DFT results

Sn2GeSiO8 (I-4) by DFT-PBEsol -> E_form -1.90 eV atom⁻¹
barium strontium zirconium telluride BaSrZr2Te6 (No. 187) by DFT-PBEsol -> E_form -1.09 eV atom⁻¹